barite-type barium selenate by r2SCAN -> net spin moment 0.00 μB/atom
BaSb2O6 in P-31m by r2SCAN -> net spin moment 0.00 μB/atom
Sc₃RuSi₃ in Pnma by r2SCAN -> net spin moment 0.00 μB/atom
Ti₂Zn₂In in Cmmm by r2SCAN (remark: the magnetic order is undecided) -> net spin moment 0.00 μB/atom
Sc₃SiTe₂ in C2/m by r²SCAN+rVV10 -> net spin moment 0.00 μB/atom
Cu2Al2Se3S in C2 by r2SCAN -> net spin moment 0.00 μB/atom
Cr₅Ga in Cmmm by r2SCAN -> net spin moment 0.50 μB/atom
Na3Ni2O5 in P-1 by r²SCAN+U -> net spin moment 0.00 μB/atom
Ta₂Fe₃Ga in P6₃/mmc by r2SCAN -> net spin moment 0.00 μB/atom
DyNiAl in P-62m by r2SCAN (remark: 4f moments left out) -> net spin moment 0.00 μB/atom; vs measured: saturation moment per atom 2 μB (Fe2P type, polycrystal, 4 K, vibrating sample magnetometer)
Be₂(BO₃)F in R3̄c by r2SCAN -> net spin moment 0.00 μB/atom
Al₈BiAs₇ in F4̄3m by r²SCAN+rVV10 -> net spin moment 0.00 μB/atom
RbKS in F4̄3m by r²SCAN+rVV10 -> net spin moment 0.00 μB/atom
Sc₃GeSe₂ in Immm by r2SCAN -> net spin moment 0.00 μB/atom
Fe₂CuSn₂ in Pmma by r2SCAN -> net spin moment 0.00 μB/atom
Cu₂CdSnSe₃S in Cm by r2SCAN -> net spin moment 0.00 μB/atom
LaV₃O₉ in C222₁ by r2SCAN -> net spin moment 0.00 μB/atom
kesterite Ag₂ZnSnTe₄ by HSE06 -> net spin moment 0.00 μB/atom
Ge₃Te₂S in P3̄m1 by r²SCAN+rVV10 -> net spin moment 0.00 μB/atom
NiAs-type PtSn in P63/mmc by r2SCAN -> net spin moment 0.00 μB/atom
MnTi₂S₆ in C2/m by r2SCAN (remark: the magnetic order is undecided) -> net spin moment 0.00 μB/atom
CsNa₃P₄O₁₂·4H₂O in Imm2 by r²SCAN+rVV10 -> net spin moment 0.00 μB/atom
Mn₂SbO₂(PO₄) in Pnma by r²SCAN+U -> net spin moment 0.00 μB/atom
A15 trivanadium silicide in Pm3̄n by r2SCAN (remark: the magnetic order is undecided) -> net spin moment 0.19 μB/atom